First-principles data

Compound & Space group & Method & Remark & Enthalpy of mixing ΔH$_{mix}$ from the Imm2 end members MgHg$_4$S$_2$Se$_3$ and BeHg$_4$S$_2$Se$_3$ [meV/atom] \\
\hline
MgBeHg$_8$S$_4$Se$_6$ & C2 & DFT (PBEsol) & doubtful: it relaxed to a cell whose proportions differ from the given one's by over 8% & -9.401 \\